Computed values

According to r²SCAN, Ge_Al in sapphire (Al2O3) (M_tot = 0 μ_B at q = -1, M_tot = 1 μ_B at q = -2) (remark: one charge is never the lowest (negative U)) has a configuration coordinate displacement ΔQ for the -1/-2 transition of 4.42 amu^½ Å and a peak atomic displacement for the -1/-2 charge-state pair of 0.48 Å.
According to a mean-field microkinetic model on RPBE//rev-vdW-DF2 (worse than guessing on published processes), Ir-on-Ir(111) thermal ALD (Ir(hfac)(CO)2 → H2O) (doses: 10 Pa for 2 s then 100 Pa for 10 s, with 5 s purges, hfac: hexafluoroacetylacetonate) (remark: this model missed its lab check; the model has no sink for the precursor's carbon, so any that stays limits growth; no growth of Ir; that may be false, as this functional puts deposition too far uphill) has a net Ir loading per cycle at T = 100 °C of 0.00 atoms/nm², a net Ir loading per cycle at T = 200 °C of 0.00 atoms/nm², a net Ir loading per cycle at T = 300 °C of 0.00 atoms/nm² and a net Ir loading per cycle at T = 400 °C of 0.00 atoms/nm².